Computed values

1. Ag2Te3O8 [P212121]: DFT-HSE06 calculated minimum direct energy gap 2.87 eV, calculated fundamental gap including spin–orbit effects 2.83 eV